{"formula": "the gas-phase dissociative electron attachment e⁻ + BHI → BI + H⁻", "xc": "CCSD(T)//ωB97X-D3(BJ)", "remark": "not checked against measurements", "E_th (thermochemical, 0 K) [eV]": 2.08}